First-principles data

the (11-20) ordered CdS0.6Te0.4 surface in R3m (8.6 Å film) was studied in PET-MAD-S 1.6 (machine-learned potential), where its surface energy σ equals 0.28 J/m².